Relaxed structures from a DFT study of these cases:
- P on Si's site with added H near the interface of HfO2/SiO2 on Si0.75Ge0.25(001) strained to Si
- P on Si's site near the interface of HfO2/SiO2 on Si0.75Ge0.25(001) strained to Si

They can include metastable forms and reference structures, such as a clean host or a free molecule. Learned potentials proposed many of the starting structures, and made any amorphous part.

A periodic cell (Ge22H5Hf33O130PSi99, charge +2), relaxed in r2SCAN:
290
Lattice="10.8885 0 0 0 10.8885 0 1.0626 -0.3853 38.1647" pbc="T T T"
O 2.856 2.793 0.121
Si 4.061 3.895 0.194
O 8.327 8.172 0.167
Si 9.499 9.3 0.17
Si 1.604 1.775 0.311
Si 2.022 7.082 0.259
Si 4.094 9.424 0.252
Si 7.23 7.002 0.381
Si 7.524 1.837 0.453
Si 9.169 3.605 0.463
Ge 2.847 0.086 1.523
Si 0.274 8.168 1.465
Si 8.547 0.092 1.603
Si 5.703 2.826 1.578
Si 3.082 5.532 1.621
Ge 5.607 8.205 1.603
Ge 8.327 5.414 1.724
Ge 0.078 2.778 1.756
Si 4.31 1.432 2.896
Si 9.858 6.808 2.924
Si 1.54 9.547 2.947
Ge 7.04 9.653 2.918
Ge 1.568 4.238 2.981
Si 6.935 4.122 3.123
Si 4.352 6.834 3.079
Si 9.779 1.32 3.165
Si 5.652 0.113 4.307
Ge 2.939 2.767 4.346
Si 2.935 8.218 4.342
Ge 8.459 8.214 4.274
Si 0.281 -0.021 4.447
Si 8.364 2.747 4.414
Si 0.225 5.526 4.434
Si 5.656 5.511 4.494
Si 6.991 1.402 5.735
Si 7.124 6.842 5.747
Si 4.286 9.639 5.691
Si 1.602 1.382 5.795
Si 4.299 4.116 5.779
Si 9.743 4.12 5.779
Si 1.582 6.899 5.754
Si 9.771 9.537 5.752
Si 5.963 8.513 6.876
Ge 8.385 0.032 7.094
Si 0.199 2.725 7.148
Ge 5.617 2.715 7.149
Ge 2.835 5.41 7.141
Si 2.978 0.06 7.168
Si 8.416 5.492 7.179
Ge 11.06 8.152 7.171
H 4.993 7.439 7.988
Ge 6.983 4.136 8.531
Ge 1.574 9.564 8.521
Si 4.29 1.381 8.595
Si 9.737 1.378 8.551
Si 1.503 4.068 8.598
Si 9.726 6.802 8.61
Si 7.063 9.593 8.612
P 4.082 6.577 8.791
Si 5.676 0.045 9.95
Si 11.032 -0.02 9.926
Si 2.931 2.765 9.931
Ge 8.337 2.706 9.966
Si 5.613 5.389 10.039
Si 11.061 5.434 9.975
Si 8.362 8.166 9.963
Ge 2.882 8.19 10.053
Si 1.531 1.373 11.159
Si 9.68 4.096 11.32
Si 6.955 6.839 11.314
Si 4.402 9.544 11.316
Si 6.991 1.339 11.425
Si 4.261 4.055 11.433
Si 1.51 6.759 11.389
Si 9.684 9.531 11.379
Ge 2.938 0.07 12.525
Ge 11.036 2.637 12.578
Ge 8.295 5.447 12.719
Si 11.064 8.165 12.725
Si 8.321 -0.038 12.823
Si 5.645 2.696 12.815
Si 2.951 5.51 12.756
Ge 5.673 8.179 12.804
Ge 1.533 4.049 13.925
Si 1.629 9.57 13.904
Si 4.26 1.291 14.109
Si 9.748 1.297 14.097
Si 9.706 6.826 14.101
Si 6.956 4.081 14.206
Si 4.213 6.895 14.221
Ge 7.024 9.518 14.395
Si 0.519 0.146 15.334
Si 2.618 2.479 15.27
Si 10.89 5.197 15.27
Si 8.687 2.938 15.364
Si 3.234 8.748 15.396
Si 5.033 10.394 15.447
Si 5.807 5.738 15.493
O 1.543 1.349 15.748
Si 8.237 7.815 15.668
O 9.791 4.08 15.806
O 7.036 6.739 15.881
H 0.779 5.829 16.352
O 3.051 3.287 16.593
O 8.154 2.15 16.679
O 11.163 10.201 16.717
H 5.277 -0.047 16.846
O 2.444 8.617 16.842
O 5.071 5.412 16.896
O 8.888 8.051 17.14
Si 1.249 9.333 17.721
O 6.462 3.552 17.994
O 10.011 5.875 18.148
Si 7.83 2.698 18.185
Si 2.573 3.356 18.152
O 1.048 3.954 18.224
Si 5.298 4.635 18.302
Si 9.766 7.459 18.397
O 11.2 8.21 18.394
O 9.209 3.44 18.643
O 2.664 1.869 18.737
O 3.812 4.193 18.807
Si 10.483 4.462 18.829
O 1.943 10.248 18.843
O 7.384 1.5 19.137
O 5.948 5.554 19.454
Si 2.051 0.738 19.709
O 8.975 7.705 19.802
O 11.439 1.262 20.053
O 6.646 10.053 20.14
Si 7.506 0.528 20.422
O 10.715 4.72 20.386
O 9.11 0.259 20.56
O 2.921 0.547 21.041
Si 6.386 5.176 20.979
Si 10.363 1.02 21.215
O 7.829 4.51 21.221
Si 9.184 7.979 21.401
Hf 5.984 8.792 21.493
O 5.278 4.143 21.592
O 6.387 6.652 21.667
O 10.37 8.936 21.712
O 7.069 1.188 21.816
O 3.243 5.737 21.818
Hf 9.703 4.448 22.01
O 4.133 8.21 22.019
O 10.011 2.406 22.052
O 9.31 6.568 22.245
O 7.853 8.57 22.225
O 2.852 3.118 22.321
O 1.537 7.676 22.304
Si 3.882 4.347 22.352
O 11.002 0.259 22.495
Si 3.002 7.166 22.523
O 5.364 10.273 22.742
Hf 3.147 1.015 22.962
O 11.286 4.8 23.301
Hf 0.68 9.213 23.276
O 2.567 9.935 23.446
Hf 7.573 6.633 23.505
Hf 6.568 0.833 23.709
O 4.898 1.95 23.751
O 1.575 1.793 23.882
O 3.83 4.585 24.008
O 6.462 4.999 23.973
Hf 10.421 1.519 24.122
O 8.852 4.848 24.104
O 8.397 1.968 24.165
O 3.338 7.194 24.198
O 5.867 7.61 24.188
Hf 1.836 3.81 24.329
Hf 4.42 9.181 24.292
O 11.453 7.81 24.813
Hf 10.423 6.015 24.895
O 8.727 7.441 24.949
O 10.627 10.582 24.892
Hf 5.027 5.911 25.137
O 6.205 10.131 25.055
O 3.701 0.323 25.207
Hf 7.491 3.593 25.17
O 10.99 3.06 25.412
O 1.372 5.462 25.623
O 6.573 1.656 25.712
Hf 4.533 2.19 25.884
O 2.705 2.993 26.053
O 5.577 4 26.084
Hf 2.144 7.301 26.164
O 3.704 8.757 26.189
O 6.692 6.257 26.473
O 3.75 6.01 26.663
O 8.591 9.755 26.68
O 9.781 5.976 26.767
Hf 6.807 -0.265 26.92
Hf 8.288 7.573 26.942
Hf 10.509 10.405 26.944
O 1.442 0.762 27.008
O 1.267 9.104 27.022
O 7.986 3.741 27.062
Hf 3.006 10.461 27.057
O 9.912 1.439 27.183
Hf 0.926 2.701 27.308
O 4.677 0.873 27.509
O 6.49 8.79 27.714
Hf 6.498 4.902 28.043
O 1.926 6.882 28.225
O 9.963 7.928 28.176
O 7.255 1.113 28.351
O 10.379 3.895 28.361
Hf 8.864 2.478 28.527
O 2.231 3.772 28.476
O 4.893 3.646 28.603
Hf 3.366 5.456 28.642
O 8.012 6.155 28.704
Hf 9.945 5.838 28.9
O 5.212 6.368 29.003
O 2.758 9.698 29.015
O 10.607 10.318 29.031
Hf 0.824 8.497 29.125
Hf 5.586 1.863 29.351
O 0.914 1.849 29.509
Hf 5.763 8.305 29.542
O 7.286 3.453 29.557
O 5.394 10.454 29.805
O 3.723 1.485 30.061
O 11.054 6.926 30.275
O 9.262 1.863 30.431
Hf 2.349 2.949 30.351
O 2.895 5.1 30.536
O 7.38 8.192 30.526
Hf 10.888 0.475 30.736
Hf 3.592 10.338 30.664
O 9.526 4.647 30.895
O 4.394 8.446 31.045
O 0.921 9.348 31.038
O 5.848 2.48 31.393
Hf 7.919 3.224 31.537
O 1.94 0.842 31.765
O 1.05 3.674 31.808
Si 10.57 4.489 32.105
Si 7.704 8.398 32.093
O 3.496 3.367 32.226
O 7.073 4.911 32.233
Hf 11.154 7.85 32.272
O 9.876 0.079 32.438
O 2.384 7.198 32.417
O 9.163 7.84 32.378
O 7.448 9.945 32.471
Hf 2.504 5.17 32.597
Si 4.826 2.586 32.66
O 7.803 1.703 32.807
O 11.224 5.798 32.779
O 6.492 7.58 32.91
O 3.215 9.825 32.859
Si 8.401 0.236 33.071
Si 2.747 0.461 33.143
O 4.256 1.114 33.071
O 4.719 5.928 33.099
Hf 4.052 7.938 33.095
O 9.758 3.571 33.216
Si 6.368 5.927 33.234
O 5.436 3.314 33.995
O 11.216 8.7 34.081
O 1.927 0.769 34.471
O 2.422 5.173 34.577
O 8.258 0.052 34.705
O 7.183 5.833 34.657
Si 9.976 3.426 34.861
O 3.417 7.597 34.976
O 11.499 2.877 35.23
O 8.792 2.503 35.438
O 9.64 4.902 35.425
O 9.267 7.463 35.415
O 3.484 2.541 35.51
Si 5.109 2.796 35.508
Si 10.772 8.124 35.5
Si 1.951 1.96 35.569
Si 8.493 6.052 35.591
Si 2.44 6.434 35.575
Si 7.8 1.236 35.691
O 6.189 1.57 35.684
O 11.83 6.973 35.919
O 5.441 3.802 36.768
O 10.82 9.217 36.753
O 1.855 1.279 37.053
O 2.868 5.86 37.058
O 7.887 5.982 37.113
O 8.116 0.77 37.213
H 5.814 9.62 37.222
H 10.761 3.695 37.339
O 4.043 7.937 37.969

A periodic cell (Ge22H5Hf33O130PSi99), relaxed in r2SCAN:
290
Lattice="10.8885 0 0 0 10.8885 0 1.0626 -0.3853 38.1647" pbc="T T T"
O 2.865 2.801 0.067
O 8.336 8.169 0.119
Si 4.067 3.904 0.203
Si 9.503 9.303 0.186
Si 1.619 1.782 0.322
Si 2.034 7.096 0.279
Si 4.104 9.425 0.272
Si 7.237 7.009 0.398
Si 7.529 1.839 0.473
Si 9.175 3.606 0.476
Ge 2.857 0.094 1.533
Si 0.283 8.174 1.474
Si 8.548 0.09 1.616
Si 5.705 2.831 1.578
Si 3.093 5.541 1.629
Ge 5.619 8.213 1.622
Ge 8.346 5.424 1.73
Ge 0.096 2.789 1.763
Si 4.32 1.446 2.909
Si 9.872 6.819 2.942
Ge 7.056 9.654 2.946
Ge 1.585 4.247 2.997
Si 1.545 9.554 2.955
Si 6.942 4.128 3.12
Si 4.361 6.838 3.099
Si 9.791 1.325 3.168
Si 5.652 0.121 4.316
Ge 8.469 8.202 4.296
Si 8.367 2.75 4.415
Ge 2.957 2.782 4.366
Si 2.945 8.24 4.354
Si 0.287 -0.016 4.457
Si 0.245 5.54 4.45
Si 5.685 5.515 4.501
Si 7.003 1.402 5.747
Si 4.322 9.644 5.683
Si 1.602 1.395 5.8
Si 4.311 4.145 5.794
Si 9.75 4.12 5.778
Si 1.61 6.906 5.771
Si 7.118 6.88 5.751
Si 9.77 9.549 5.766
Si 5.765 8.33 6.988
Ge 8.365 0.014 7.129
Si 2.994 0.064 7.142
Ge 5.627 2.726 7.152
Si 11.067 2.712 7.157
Ge 2.86 5.429 7.166
Si 8.418 5.509 7.152
Ge 11.072 8.163 7.175
H 4.847 7.416 7.714
Si 9.723 1.36 8.534
Ge 6.996 4.162 8.525
Ge 1.598 9.578 8.518
Si 4.294 1.378 8.591
Si 1.498 4.059 8.552
Si 9.725 6.806 8.605
Si 7.018 9.554 8.55
P 3.649 6.15 9.247
Si 5.691 0.028 9.928
Si 11.04 -0.012 9.916
Si 2.941 2.783 9.911
Si 8.346 8.184 9.937
Ge 8.339 2.711 9.951
Si 5.614 5.404 10.02
Si 11.086 5.447 9.957
Ge 2.895 8.193 10.041
Si 1.55 1.381 11.146
Si 9.689 4.11 11.292
Si 6.962 6.836 11.291
Si 4.394 9.553 11.3
Si 6.984 1.341 11.411
Si 4.307 4.046 11.42
Si 1.496 6.808 11.388
Si 9.679 9.531 11.364
Ge 2.942 0.073 12.523
Ge 11.045 2.648 12.555
Si 2.957 5.514 12.705
Ge 8.299 5.454 12.699
Si 11.029 8.166 12.741
Si 8.319 -0.031 12.802
Si 5.641 2.67 12.829
Ge 5.668 8.172 12.778
Ge 1.551 4.059 13.903
Si 1.621 9.572 13.897
Si 4.264 1.276 14.122
Si 9.753 1.303 14.074
Si 9.689 6.821 14.115
Si 6.967 4.08 14.186
Si 4.206 6.878 14.198
Ge 7.02 9.512 14.369
Si 0.527 0.16 15.317
Si 2.618 2.48 15.252
Si 8.701 2.951 15.338
Si 10.9 5.194 15.25
Si 3.229 8.73 15.373
Si 5.028 10.368 15.439
Si 5.809 5.736 15.467
Si 8.214 7.811 15.655
O 1.53 1.371 15.772
O 9.814 4.072 15.828
O 7.006 6.751 15.927
H 0.779 5.816 16.35
O 3.053 3.286 16.593
O 8.157 2.174 16.671
O 11.166 10.22 16.718
H 5.267 -0.097 16.85
O 2.441 8.607 16.841
O 5.081 5.374 16.882
O 8.868 8.057 17.147
Si 1.249 9.335 17.694
Si 2.578 3.357 18.136
O 6.458 3.528 18.066
Si 7.843 2.695 18.17
O 1.053 3.952 18.243
O 10.01 5.885 18.17
Si 5.293 4.628 18.29
Si 9.761 7.474 18.378
O 11.191 8.229 18.401
O 9.211 3.442 18.668
O 2.668 1.875 18.75
O 3.809 4.192 18.816
Si 10.486 4.466 18.816
O 1.942 10.238 18.845
O 7.437 1.473 19.123
O 5.931 5.561 19.454
Si 2.048 0.731 19.689
O 8.98 7.712 19.808
O 11.436 1.255 20.052
O 6.653 10.05 20.147
Si 7.517 0.527 20.416
O 10.716 4.717 20.387
O 9.111 0.236 20.609
O 2.91 0.547 21.039
Si 6.377 5.173 20.965
Si 10.374 1.014 21.22
O 7.821 4.516 21.236
Si 9.184 7.974 21.398
Hf 5.988 8.78 21.477
O 5.276 4.139 21.596
O 6.375 6.644 21.672
O 10.357 8.937 21.748
O 7.058 1.199 21.804
O 3.241 5.739 21.824
Hf 9.705 4.445 21.992
O 4.136 8.212 22.041
O 10.018 2.399 22.063
O 7.846 8.555 22.227
O 2.842 3.122 22.324
O 9.315 6.564 22.252
O 1.537 7.677 22.313
Si 3.879 4.346 22.35
O 11.031 0.263 22.5
Si 3.002 7.166 22.53
O 5.379 10.261 22.737
Hf 3.138 1.014 22.946
O 11.282 4.796 23.305
Hf 0.683 9.217 23.286
Hf 7.571 6.62 23.497
O 2.574 9.936 23.452
Hf 6.568 0.833 23.693
O 4.893 1.942 23.741
O 1.581 1.795 23.893
O 3.83 4.581 24.009
O 6.459 4.99 23.978
Hf 10.425 1.522 24.12
O 8.849 4.847 24.114
O 8.398 1.964 24.165
O 3.336 7.189 24.206
O 5.868 7.599 24.199
Hf 1.835 3.81 24.331
Hf 4.427 9.177 24.286
O 11.452 7.812 24.821
Hf 10.421 6.017 24.891
O 8.721 7.439 24.947
O 10.626 10.584 24.895
Hf 5.028 5.905 25.141
O 6.21 10.131 25.05
O 3.707 0.32 25.214
Hf 7.493 3.589 25.17
O 10.991 3.057 25.417
O 1.371 5.464 25.624
O 6.571 1.655 25.703
Hf 4.532 2.184 25.875
O 2.707 2.995 26.057
O 5.578 3.995 26.09
Hf 2.146 7.301 26.167
O 3.706 8.756 26.188
O 6.692 6.257 26.478
O 3.75 6.007 26.666
O 8.592 9.757 26.68
O 9.783 5.982 26.766
Hf 6.808 -0.258 26.914
Hf 8.29 7.574 26.94
Hf 10.512 10.404 26.949
O 1.446 0.76 27.007
O 1.273 9.106 27.025
O 7.989 3.743 27.061
Hf 3.011 10.459 27.059
O 9.916 1.438 27.189
Hf 0.933 2.7 27.315
O 4.682 0.877 27.508
O 6.486 8.801 27.711
Hf 6.503 4.903 28.048
O 1.935 6.888 28.227
O 9.967 7.935 28.173
O 7.259 1.121 28.346
O 10.383 3.9 28.356
Hf 8.87 2.482 28.531
O 2.235 3.779 28.476
O 4.898 3.658 28.614
Hf 3.373 5.459 28.65
O 8.017 6.161 28.703
Hf 9.95 5.843 28.904
O 5.219 6.376 29.003
O 2.764 9.706 29.02
O 10.612 10.322 29.033
Hf 0.828 8.5 29.132
Hf 5.592 1.868 29.357
O 0.92 1.855 29.503
Hf 5.763 8.315 29.543
O 7.295 3.46 29.556
O 5.404 10.471 29.812
O 3.724 1.494 30.052
O 11.061 6.928 30.268
O 9.273 1.871 30.427
Hf 2.353 2.957 30.355
O 2.899 5.102 30.537
O 7.381 8.198 30.52
Hf 10.895 0.48 30.74
Hf 3.6 10.349 30.672
O 9.534 4.658 30.885
O 4.397 8.457 31.039
O 0.92 9.352 31.04
O 5.848 2.495 31.388
Hf 7.925 3.236 31.546
O 1.943 0.848 31.757
O 1.05 3.677 31.805
Si 10.572 4.495 32.104
Si 7.709 8.398 32.09
O 3.497 3.37 32.224
O 7.074 4.923 32.224
Hf 11.163 7.858 32.292
O 9.877 0.087 32.433
O 2.39 7.201 32.411
O 9.17 7.838 32.358
O 7.458 9.946 32.464
Hf 2.508 5.174 32.612
Si 4.83 2.592 32.663
O 7.8 1.7 32.781
O 11.231 5.803 32.773
O 6.497 7.584 32.904
O 3.211 9.829 32.85
O 4.261 1.109 33.039
Si 8.403 0.24 33.074
Si 2.748 0.467 33.143
O 4.724 5.934 33.094
Hf 4.053 7.942 33.107
O 9.749 3.58 33.202
Si 6.374 5.931 33.24
O 5.444 3.317 33.99
O 11.205 8.717 34.079
O 1.928 0.775 34.464
O 2.436 5.188 34.575
O 8.255 0.061 34.699
O 7.188 5.837 34.653
Si 9.977 3.433 34.863
O 3.414 7.605 34.964
O 11.505 2.883 35.197
O 8.785 2.507 35.405
O 9.642 4.913 35.404
O 9.264 7.471 35.388
O 3.487 2.549 35.468
Si 5.113 2.805 35.519
Si 10.764 8.138 35.51
Si 1.956 1.965 35.576
Si 8.495 6.061 35.606
Si 2.441 6.443 35.592
Si 7.802 1.241 35.705
O 6.19 1.571 35.666
O 11.822 6.972 35.88
O 5.448 3.816 36.757
O 10.829 9.223 36.75
O 1.865 1.287 37.044
O 2.866 5.88 37.06
O 7.892 5.989 37.113
O 8.134 0.781 37.209
H 5.824 9.62 37.236
H 10.743 3.663 37.327
O 4.061 7.938 37.95

A periodic cell (Ge22H5Hf33O130PSi99, charge +1, net moment 1 μB), relaxed in r2SCAN:
290
Lattice="10.8885 0 0 0 10.8885 0 1.0626 -0.3853 38.1647" pbc="T T T"
O 2.849 2.805 0.103
O 8.322 8.158 0.15
Si 4.061 3.898 0.203
Si 9.488 9.291 0.181
Si 1.606 1.779 0.318
Si 2.028 7.085 0.273
Si 4.099 9.419 0.276
Si 7.225 6.993 0.395
Si 7.519 1.818 0.462
Si 9.165 3.59 0.469
Ge 2.842 0.085 1.547
Si 0.269 8.164 1.478
Si 8.53 0.075 1.632
Si 5.699 2.807 1.581
Si 3.093 5.541 1.645
Ge 5.606 8.198 1.641
Ge 8.334 5.4 1.741
Ge 0.079 2.78 1.778
Si 4.312 1.426 2.911
Si 9.854 6.809 2.935
Ge 1.577 4.241 2.988
Si 1.523 9.543 2.957
Ge 7.039 9.637 2.962
Si 6.927 4.1 3.124
Si 4.352 6.835 3.126
Si 9.776 1.313 3.175
Ge 8.456 8.183 4.332
Si 5.631 0.102 4.355
Si 8.358 2.733 4.431
Ge 2.95 2.77 4.377
Si 2.924 8.249 4.371
Si 0.271 -0.024 4.471
Si 0.228 5.528 4.458
Si 5.686 5.493 4.516
Si 4.278 9.645 5.723
Si 1.591 1.392 5.802
Si 6.997 1.38 5.757
Si 4.298 4.133 5.798
Si 9.75 4.105 5.782
Si 7.125 6.827 5.78
Si 1.597 6.892 5.769
Si 9.754 9.543 5.777
H 4.503 7.058 6.137
Si 5.462 8.008 6.972
Ge 8.294 -0.058 7.158
Si 2.972 0.078 7.165
Ge 5.619 2.715 7.16
Si 11.08 2.72 7.166
Ge 2.896 5.468 7.202
Si 8.435 5.482 7.174
Ge 11.064 8.154 7.184
Si 9.697 1.339 8.517
Ge 6.987 4.148 8.534
Si 6.877 9.413 8.502
Ge 1.588 9.567 8.53
Si 4.297 1.374 8.603
Si 1.522 4.086 8.582
P 4.275 6.777 8.648
Si 9.719 6.807 8.615
Si 5.697 -0.001 9.919
Si 11.025 -0.014 9.914
Si 2.935 2.774 9.926
Si 8.321 8.19 9.93
Ge 8.334 2.696 9.956
Si 11.071 5.437 9.97
Si 5.604 5.462 9.99
Ge 2.938 8.171 10.018
Si 1.533 1.376 11.143
Si 9.68 4.096 11.297
Si 6.973 6.838 11.3
Si 9.671 9.528 11.347
Si 4.389 9.559 11.305
Si 6.981 1.325 11.396
Si 4.28 4.092 11.386
Si 1.534 6.774 11.357
Ge 2.931 0.078 12.524
Ge 11.041 2.643 12.567
Ge 8.301 5.449 12.71
Si 2.96 5.519 12.736
Si 11.068 8.169 12.693
Si 8.322 -0.036 12.805
Si 5.646 2.709 12.777
Ge 5.675 8.182 12.783
Ge 1.541 4.057 13.906
Si 1.621 9.571 13.893
Si 4.265 1.309 14.083
Si 9.75 1.301 14.078
Si 9.717 6.83 14.082
Si 6.958 4.08 14.184
Si 4.22 6.901 14.206
Ge 7.025 9.519 14.372
Si 0.524 0.155 15.323
Si 2.621 2.485 15.252
Si 8.691 2.945 15.344
Si 10.895 5.2 15.252
Si 3.237 8.756 15.378
Si 5.037 10.407 15.422
Si 5.818 5.743 15.474
Si 8.241 7.817 15.648
O 1.548 1.356 15.748
O 9.795 4.085 15.802
O 7.046 6.736 15.888
H 0.777 5.821 16.348
O 3.057 3.286 16.587
O 8.163 2.164 16.674
O 11.168 10.22 16.72
H 5.274 -0.039 16.825
O 2.454 8.631 16.838
O 5.087 5.407 16.886
O 8.892 8.054 17.132
Si 1.256 9.343 17.705
O 6.47 3.55 18.02
Si 2.582 3.36 18.139
Si 7.843 2.702 18.174
O 1.058 3.957 18.23
O 10.019 5.884 18.159
Si 5.304 4.639 18.29
Si 9.773 7.471 18.381
O 11.205 8.223 18.391
O 2.672 1.877 18.743
O 9.218 3.445 18.652
O 3.819 4.197 18.802
Si 10.493 4.467 18.821
O 1.946 10.25 18.847
O 7.412 1.498 19.133
O 5.945 5.561 19.452
Si 2.054 0.741 19.7
O 8.985 7.716 19.798
O 11.443 1.266 20.053
O 6.653 10.059 20.142
Si 7.515 0.534 20.418
O 10.723 4.718 20.386
O 9.114 0.254 20.581
O 2.92 0.553 21.041
Si 6.385 5.178 20.971
Si 10.373 1.022 21.217
O 7.828 4.516 21.227
Si 9.188 7.98 21.394
Hf 5.99 8.791 21.483
O 5.28 4.145 21.593
O 6.384 6.652 21.668
O 10.367 8.94 21.728
O 7.067 1.198 21.811
O 3.246 5.741 21.82
Hf 9.708 4.451 21.999
O 4.138 8.216 22.032
O 10.017 2.407 22.059
O 9.315 6.569 22.243
O 7.853 8.566 22.221
O 2.85 3.124 22.323
O 1.541 7.68 22.307
Si 3.884 4.35 22.351
O 11.019 0.265 22.497
Si 3.006 7.17 22.526
O 5.375 10.271 22.739
Hf 3.145 1.019 22.955
O 11.287 4.802 23.303
Hf 0.684 9.218 23.28
O 2.573 9.939 23.448
Hf 7.575 6.63 23.499
Hf 6.571 0.837 23.701
O 4.899 1.95 23.747
O 1.58 1.798 23.888
O 3.833 4.587 24.008
O 6.464 4.999 23.975
Hf 10.426 1.524 24.121
O 8.854 4.851 24.107
O 8.4 1.969 24.165
O 3.34 7.195 24.202
O 5.871 7.607 24.193
Hf 1.839 3.814 24.33
Hf 4.427 9.182 24.288
O 11.455 7.814 24.816
Hf 10.425 6.019 24.892
O 8.727 7.442 24.947
O 10.629 10.586 24.893
Hf 5.031 5.912 25.139
O 6.211 10.134 25.052
O 3.707 0.325 25.211
Hf 7.495 3.594 25.169
O 10.992 3.062 25.414
O 1.374 5.466 25.624
O 6.574 1.658 25.708
Hf 4.535 2.19 25.881
O 2.708 2.997 26.055
O 5.581 4.001 26.086
Hf 2.148 7.304 26.165
O 3.707 8.759 26.188
O 6.694 6.26 26.476
O 3.753 6.011 26.665
O 8.595 9.757 26.68
O 9.784 5.981 26.766
Hf 6.81 -0.26 26.917
Hf 8.291 7.575 26.941
Hf 10.513 10.407 26.945
O 1.447 0.763 27.007
O 1.272 9.106 27.024
O 7.989 3.744 27.061
Hf 3.011 10.462 27.058
O 9.916 1.44 27.186
Hf 0.931 2.703 27.311
O 4.681 0.876 27.509
O 6.49 8.798 27.713
Hf 6.502 4.903 28.045
O 1.932 6.886 28.226
O 9.967 7.932 28.176
O 7.259 1.118 28.349
O 10.383 3.899 28.359
Hf 8.869 2.482 28.529
O 2.234 3.776 28.477
O 4.897 3.652 28.607
Hf 3.37 5.459 28.646
O 8.016 6.158 28.703
Hf 9.949 5.842 28.903
O 5.216 6.373 29.003
O 2.763 9.703 29.018
O 10.612 10.321 29.031
Hf 0.828 8.5 29.129
Hf 5.59 1.866 29.355
O 0.918 1.853 29.507
Hf 5.762 8.311 29.542
O 7.291 3.457 29.557
O 5.4 10.464 29.81
O 3.724 1.491 30.057
O 11.059 6.928 30.273
O 9.269 1.868 30.429
Hf 2.352 2.954 30.354
O 2.899 5.101 30.537
O 7.379 8.189 30.523
Hf 10.892 0.478 30.738
Hf 3.597 10.345 30.669
O 9.53 4.653 30.892
O 4.396 8.452 31.044
O 0.921 9.351 31.04
O 5.847 2.49 31.391
Hf 7.922 3.231 31.541
O 1.942 0.846 31.762
O 1.05 3.677 31.808
Si 10.571 4.493 32.107
Si 7.705 8.396 32.09
O 3.497 3.369 32.228
O 7.073 4.917 32.23
Hf 11.158 7.855 32.283
O 9.876 0.081 32.434
O 2.387 7.2 32.415
O 9.166 7.839 32.368
O 7.452 9.945 32.46
Hf 2.506 5.173 32.606
Si 4.828 2.589 32.663
O 7.802 1.701 32.792
O 11.227 5.802 32.778
O 6.495 7.582 32.91
O 3.213 9.827 32.856
Si 8.4 0.237 33.068
Si 2.748 0.465 33.144
O 4.259 1.111 33.055
O 4.72 5.931 33.097
Hf 4.052 7.94 33.103
O 9.753 3.576 33.211
Si 6.369 5.929 33.239
O 5.442 3.313 33.995
O 11.206 8.705 34.084
O 1.928 0.771 34.469
O 2.429 5.181 34.578
O 8.252 0.05 34.696
O 7.181 5.831 34.658
Si 9.976 3.426 34.864
O 3.415 7.601 34.972
O 11.504 2.88 35.212
O 8.793 2.494 35.422
O 9.635 4.901 35.422
O 9.262 7.46 35.405
O 3.488 2.541 35.492
Si 5.113 2.798 35.516
Si 10.763 8.126 35.508
Si 1.955 1.962 35.573
Si 8.489 6.05 35.603
Si 2.44 6.438 35.586
Si 7.803 1.23 35.697
O 6.193 1.569 35.679
O 11.825 6.972 35.903
O 5.443 3.805 36.767
O 10.812 9.214 36.757
O 1.858 1.285 37.05
O 2.867 5.87 37.062
O 7.881 5.979 37.117
O 8.131 0.755 37.205
H 5.822 9.615 37.244
H 10.755 3.658 37.334
O 4.054 7.933 37.968
